HgInO2 [P4mm] | PBE+D3 | density of states within about 0.2 eV of the Fermi level: 0.351 states/eV per atom
H$_{12}$CuSnN$_{2}$O$_{6}$ [P$\bar{1}$, No. 2] | r²SCAN+D3(BJ) | lattice constant a: 4.777 Å | lattice constant b: 5.511 Å | lattice constant c: 6.601 Å | density: 3.211 g/cm³ | mean distance to the nearest neighbour: 1.093 Å | shortest distance from Sn to its first shell of neighbours: 2.051 Å